{"compound": "In-Zn-O in the amorphous phase (In:Zn at. ratio 1:1)", "system": "defect-free", "method": "LAK ΔSCF on r2SCAN geometries", "remark": "such values missed their lab check; a learned potential made the glass", "change in the mean binding-energy difference O 1s less Zn 2p (relative to crystalline ZnO, highest of 4 quenched samples) [eV]": -0.44, "spread (1 SD) of the change in the mean O 1s − Zn 2p core-level binding energy separation among 4 quenched structures [eV]": 0.06}
{"compound": "Zn-doped wurtzite Al₀.₆₇Sc₀.₃₃N with 18.8% cation substitution and compensating N vacancies on 6.25% of N sites", "system": "fully relaxed Al₂₃Sc₁₆Zn₉N₄₅ supercell, one special quasi-random structure", "method": "r2SCAN+rVV10", "remark": "not checked against measurements", "a-axis length [Å]": 3.335, "lattice constant c [Å]": 4.963}
{"compound": "HF-assisted hydrolysis of the Si–F bond in Si(OH)F₂-F in aqueous solution", "system": "3 extra explicit H2O, [etchant] = 1 M, associative pathway", "method": "ωB97M-V/C-PCM//B3LYP-D4", "remark": "this method missed its lab check; in ωB97M-V/SMD it lies below a neighboring minimum, so is no barrier from that side", "Gibbs energy of activation Δ‡G for TS1 measured from the isolated reactants (formation of the Si-O bond, 25 °C) [kJ/mol]": 36.8, "G(TS2) − G(separated reactants) for H transfer at 25 °C [kJ/mol]": 17.6}
{"compound": "the reaction SiH3Br* → SiH3* + Br* on Si-terminated TiSi(210) (axes b < c < a)", "method": "optB88-vdW//rev-vdW-DF2", "remark": "not checked against measurements", "energy of reaction with all species adsorbed separately [eV]": -0.23}